r2SCAN with spin–orbit coupling run on ScPt2Si [Cmcm], r2SCAN structure, axes a < c < b finished: Sharvin conductance per unit area through the (001) plane = 0.248 ×10¹⁵ S/m², Sharvin conductance per unit area through the (100) plane = 0.467 ×10¹⁵ S/m², Sharvin conductance per unit area through the (010) plane = 0.229 ×10¹⁵ S/m², Sharvin conductance per unit area through the (110) plane = 0.452 ×10¹⁵ S/m², Sharvin conductance per unit area through the (101) plane = 0.419 ×10¹⁵ S/m², Sharvin conductance per unit area through the (011) plane = 0.253 ×10¹⁵ S/m²
r2SCAN on r2SCAN+rVV10 geometries run on SiBCN glass (H atomic fraction 8%, model stoichiometry Si28B24N54C8H10), reaction B-C + NH3 → B-NH2 + H-C of one molecule with one B-C bond, for a single site chosen for its low-energy transition state, bond length 1.72 Å, the B under attack bound to 1 N and 2 C and the departing C to 4 B, B–C–B angles to the bond 87°, 109° and 119° (remark: not checked against measurements; the glass is a bond-switching model; this glass's gap and easiest reactions may be those of defects) finished: relative energy ΔE of the reactant complex (free gas + empty glass = 0) = -1.03 eV
r2SCAN+rVV10 run on m-phase (P21/c) ZrO2 containing 12.5 at.% La on a cation basis and compensating V_O on 3.12% of the O sites, with La successively filling adjacent cation planes parallel to (001) of the polar phase, Zr28La4O62 cell at its equilibrium lattice parameters finished: monoclinic β angle = 97.8 degrees, unit-cell volume per cation site = 36.17 Å3
ωB97M-V//ωB97X-D3(BJ) run on gaseous LuF, name: lutetium monofluoride finished: cation energy change on optimisation from the neutral molecule's geometry = -0.04 eV
scalar-relativistic r2SCAN run on an isolated pair of neutral Ar and Sn atoms, lowest electronic state found, classical scattering by the repulsive part of the potential, Ar striking Sn at rest, by laboratory energy (remark: not checked against measurements) finished: nuclear stopping cross section at 134 eV = 231 eV Å², nuclear stopping cross section at 401 eV = 403 eV Å², nuclear stopping cross section at 1337 eV = 696 eV Å², nuclear stopping cross section at 4010 eV = 1020 eV Å²
ωB97X-D3(BJ) run on gaseous SbHCl, name: chlorohydridoantimony finished: zero point energy (ZPE) = 0.188 eV
PBEsol on r2SCAN geometries run on ZrC [Fm-3m], Ru migration by the vacancy mechanism, on C's site, paired with a vacancy of C (remark: not checked against measurements) finished: solute–vacancy binding energy (positive = attractive) = 0.63 eV
PBEsol run on O impurity at the coincidence interface of (110)-oriented Mo and (0001)-oriented Ru, interfacial solute density of one atom per 1.05 nm², 15:16 surface cells in coincidence at 24.7°, ruthenium layer strained by 3% and 0.9% (remark: the same calculation in r2SCAN missed its lab check; an idealized interface, with no sites tried inside the Ru) finished: change in Griffith work of interfacial separation per solute atom (Rice-Wang, negative if embrittling), solute on the ruthenium fracture surface = -1.96 eV
r2SCAN+rVV10 run on α-cristobalite SiO2(101) slab bearing 4.9 single silanols (≡Si-OH) per square nanometer of surface, band of the bend of CH bonded to two C and Hf (the 4th highest in wavenumber of 5 such; 2 modes per cell) at the reacting site before the step O-Hf(C5H5)(NMe2)2* → O-HfH(C5H5)(NMe2)* + MeN=CH2 (earlier: HfCp(NMe2)3 binds at O-H and loses NMe2 as HNMe2), 1.6 nm² surface cell (remark: not checked against measurements) finished: I_IR per cell (E ⊥ surface) = 3.6 km/mol
r2SCAN+rVV10//rev-vdW-DF2 run on splitting of an AlI adsorbate into aluminum and iodine adatoms on the Al3Ta(110) face terminated by its aluminum layer (remark: this method puts whole depositions too far uphill; the surface itself rearranges) finished: reaction energy relative to isolated adsorbed species, without coadsorbate interactions = -0.33 eV
HSE06-D3//r2SCAN+rVV10 run on Hf(OMe)4 adsorbed on Si0.5Ge0.5(100)-(2×1), with one H on each dimer atom, coverage 0.82 per nm², reacted: its Hf on 1 Ge, 1 of its O on 1 Si, inserted into a surface bond, and in the surface 1 Ge-Si bond opened (remark: not checked against measurements; one random arrangement of the alloy; counts from the monomer, though the vapour can be largely dimers; other products may be lower) finished: adsorption energy with surface reaction, referenced to the gas-phase molecule (exothermic negative) = -0.64 eV
r2SCAN+rVV10 run on polar Pca2₁ orthorhombic Hf0.5Zr0.5O2, (101) thin film under -3% epitaxial strain, equal biaxial, one Hf16Zr16O64 SQS supercell, single-domain, Cartesian 1 along the longest lattice vector of the polar cell, 3 along +P with fluorite as the zero of polarization (remark: not checked against measurements) finished: elastic modulus C44 = 101 GPa, elastic modulus C55 = 105 GPa, elastic modulus C66 = 152 GPa
B2GP-PLYP-D3(BJ)//ωB97X-D3(BJ) run on gas-phase DI channel e⁻ + CoI(CO) → 2e⁻ + Co(CO)⁺ + I (remark: not checked against measurements) finished: minimum energy thermochemically required for the reaction at 0 K = 10.38 eV
harmonic transition-state theory on optB88-vdW//rev-vdW-DF2 run on splitting of surface-bound C2H2 into 2 surface-bound CH fragments on iridium(111) with a pre-existing silicon coverage of 16.5 atoms per nm², supercell area of 1.03 nm² (remark: the same calculation in rev-vdW-DF2 missed its lab check on clean surfaces' barriers; the surface itself rearranges; the layer rearranges into a lower form than its reference; the layer has a lower arrangement that the search missed; the layer is metastable) finished: common logarithm of the rate constant of the back reaction in s⁻¹ per site, at 300 °C and unit coverages = -18.9
DD-RSH-CAM run on 3C-SiC [F-43m], calcium at the carbon position (remark: this charge state isn't settled) finished: nearest-neighbor Ca-Si distance (charge state +4) = 2.42 Å, displacement of Ca from the lattice site in charge state +4 = 0.93 Å, nearest-neighbor Ca-Si distance (charge state +3) = 2.43 Å, displacement of Ca from the lattice site in charge state +3 = 0.98 Å, nearest-neighbor Ca-Si distance (charge state +2) = 2.44 Å, displacement of Ca from the lattice site in charge state +2 = 1.00 Å
collision theory for hard spheres 5 Å across run on gas-phase ligand exchange AlH(CH3)2 + AlH3 → AlH2(CH3) + AlH2(CH3) (remark: not checked against measurements; no saddle was found, and the real rate may be far lower; the pair may be trapped as a complex) finished: log10 k_∞ at 100 °C (upper limit, k_∞ in cm³ molecule⁻¹ s⁻¹) = -9.4, log10 k_∞ at 200 °C (upper limit, k_∞ in cm³ molecule⁻¹ s⁻¹) = -9.4, log10 k_∞ at 300 °C (upper limit, k_∞ in cm³ molecule⁻¹ s⁻¹) = -9.3, log10 k_∞ at 400 °C (upper limit, k_∞ in cm³ molecule⁻¹ s⁻¹) = -9.3
r2SCAN+rVV10 run on clean Si0.75Ge0.25(001)-2×1, strained to the lattice of Si (−1.0%), reaction SiH2Cl2(g) → SiHCl2* + H* (dissociative adsorption) at the two atoms of one dimer (bare Ge and bare Ge), 2.36 nm² cell (remark: this method missed its lab check on barriers; one random arrangement of the alloy) finished: forward reaction barrier from the adsorbed state = 0.59 eV, E_TS relative to separated reactants = 0.12 eV, activation energy of the reverse reaction = 1.92 eV, ΔE‡_overall, largest rise from any state to a subsequent one = 0.59 eV
HSE06 on r2SCAN+rVV10 geometries run on (10-10)-plane 180° domain wall of wz-CuBr, m-plane IDB*, +3% basal-plane biaxial strain (remark: not checked against measurements; small changes of the gap are unreliable) finished: calculated band-gap energy (of a single domain, on the supercell's k-mesh) = 2.2 eV, calculated band-gap energy (with the walls, on the supercell's k-mesh) = 2.1 eV, VBM energy measured from the VBM of a single domain = -0.03 eV, conduction band edge energy referenced to the single-domain conduction band edge = -0.05 eV
B2GP-PLYP-D3(BJ)//ωB97X-D3(BJ) run on reaction MoSF2(g) + e⁻ → MoSF(g) + F⁻(g) (remark: not checked against measurements; spin-contaminated) finished: minimum energy thermochemically required for the reaction at 0 K = 1.93 eV
ωB97X-D3(BJ) run on saddle point for the gas-phase SiBr4 + Al(CH3)3 → SiBr3CH3 + Al(CH3)2Br ligand-exchange reaction, singlet reaction channel finished: abs(ν_imag) = 194 cm-1, sum of Hirshfeld atomic charges Σq over the fragment from reactant 1 = 0.07 e
transition-state theory on ωB97M-V//r2SCAN+rVV10 run on amorphous Si3N4 with 4.3 NH2 and 4.3 NH per nm², carrying the product of Ru(chd)(CO)3 → Ru(chd)(CO)2* + CO, reaction Ru(chd)(CO)2* + H2 → Ru(chd)(CO)(H2)* + CO (with the co-reactant's H-H bond parted), 10 Pa gas pressure, 1.16 nm² cell (remark: not checked against measurements; a lower path may exist; its edge-sharing tetrahedra may be unusually reactive; one patch of a glass that a learned potential made; the slab has a lower form; with estimated vibrations) finished: log10 of the forward rate constant from the adsorbed state (s⁻¹) at 250 °C = -3.7
r2SCAN+rVV10 run on a 6-atom Ta cluster on monolayer MoS2, lowest heaped or upright form finished: shortest Ta-Ta internuclear distance in the cluster = 2.37 Å, shortest distance to a surface S atom = 2.29 Å, q_B(cluster) = 3.39 e, Σm_Hirshfeld over the cluster atoms (spin only) = 1.0 μB, cluster–support adhesion energy, E_adh (gas-phase cluster fixed in the adsorbed geometry as reference, positive for binding) = 8.98 eV
ωB97M-V//ωB97X-D3(BJ) run on the gas-phase dissociative ionization e⁻ + AlCl(OiPr) → AlCl + OiPr⁺ (rearranged) + 2 e⁻ (remark: not checked against measurements; unsure, as CCSD(T) disagrees) finished: minimum energy thermochemically required for the reaction at 0 K = 8.22 eV
r2SCAN-D4/SMD//B3LYP-D4 run on the aqueous oxidation of the Ge-H bond of Ge(GeH3)2F-H (a cluster model of germanium) by H2O2, 3 further explicit waters, etchant at 1 mol/L, multistep oxidation (remark: this method missed its lab check; the change with temperature is unreliable; ωB97M-V's barriers for Ge and SiGe are far above those from measured etch rates) finished: log10 of the Eyring rate constant per bond (s⁻¹) at 80 °C and 1 M etchant = -4.0
r2SCAN with half a core hole run on Ga2O3 with an amorphous structure, O atom (neighbours Ga at 1.87 Å (which has 4 O), Ga at 1.88 Å (5 O), Ga at 1.89 Å (4 O); 2.4 Å from the defect) at an O vacancy (charge 0; the missing O was bonded to 4 Ga; nearest metals Ga at 1.5 Å, Ga at 1.8 Å, Ga at 2.3 Å, Ga at 2.3 Å and Ga at 3.4 Å), 1 eV smearing, energy calibration from the experimental ZnO peak position (remark: not checked against measurements; a learned potential made the glass) finished: X-ray absorption cross-section σ at O K-edge peak 1 of 3 = 1.17 Mb, O K-edge XAS intensity at the top of peak 2 of 3 (as a cross section) = 0.81 Mb, oxygen K-edge X-ray absorption cross section at peak 3 of 3 = 0.65 Mb
r2SCAN-D4//ωB97X-D3(BJ) run on the gas-phase dissociative electron attachment e⁻ + SiH2(CF3) → SiH2⁻ + CF3 (remark: not checked against measurements) finished: minimum energy thermochemically required for the reaction at 0 K = 1.39 eV
PBE0-D3(BJ)//ωB97X-D3(BJ) run on the gas-phase dissociative ionization e⁻ + CH2FCN → CHFCN + H⁺ + 2 e⁻, parent molecule: fluoroacetonitrile finished: minimum energy thermochemically required for the reaction at 0 K = 17.32 eV
r2SCAN run on Si, manganese in an interstitial position, ground-state configuration in each charge state finished: P_min (q = 0), lowest principal value of the elastic dipole tensor P_ij (P > 0 for expansion) = 0.5 eV, middle principal value of the elastic dipole tensor P_ij at q = 0 (positive = expands the crystal) = 0.5 eV, largest principal value of the elastic dipole tensor in charge state 0 (positive for lattice expansion) = 2.6 eV
r2SCAN-D4/SMD//B3LYP-D4 run on reaction in which OH⁻, accompanied by N(CH3)4⁺, splits the Si–N bond of the silicon nitride model fragment Si(NH2)3-NHSiH3 in an aqueous medium, 3 additional explicit water molecules, 1 M preassociated etchant, associative pathway (remark: this method missed its lab check; the change with temperature is unreliable; ωB97M-V's Si-N barriers are far below those from measured etch rates) finished: common logarithm of the transition-state theory (TST) rate per bond per second with 1 molar pre-associated etchant at 80 °C = 1.0
r2SCAN run on amorphous In-Ga-Zn oxide (In:Ga:Zn = 10:1:1), O vacancy (charge +1; the missing O was bonded to 4 In; nearest metals In at 2.2 Å, In at 2.2 Å, In at 2.3 Å, In at 2.3 Å and In at 3.4 Å) (remark: not checked against measurements; a learned potential made the glass; it may ionize in a larger cell; this form is never the stable one in HSE06) finished: standard deviation of the complete electron paramagnetic resonance line shape from hyperfine coupling to indium, gallium and hydrogen nuclei = 162.5 mT, standard deviation of the full EPR spectrum due to In, Ga and H hyperfine splittings excluding the largest-contributing nucleus = 61.4 mT, unpaired-spin participation ratio relative to the cell size (about 180 atoms) = 0.113
B3LYP-D4/C-PCM run on Si-Si bond cleavage in Si(OH)F2-SiH3 (a cluster model of silicon) by HF in aqueous solution, explicit solvation by 3 further H2O, 1 mol dm⁻³ etchant, by an associative mechanism (remark: this method missed its lab check) finished: Gibbs free energy at 25 °C of the upper point relative to the lower point (points taken from the ωB97M-V barrier) = 121.3 kJ mol⁻¹
transition-state theory on r2SCAN+rVV10 run on clean W(110), reaction C2H5S* → C2H5* + S* at a full inhibitor layer of diethyl sulfide (bound by Et2S → C2H5S* + C2H5*; 2.7 per nm²), surface cell area 1.48 nm² (remark: this method missed its lab check on layers' densities and losses; the products may lie far above their lowest places) finished: decadic logarithm of the reverse reaction rate constant, k in s⁻¹, at 250 °C = 2.7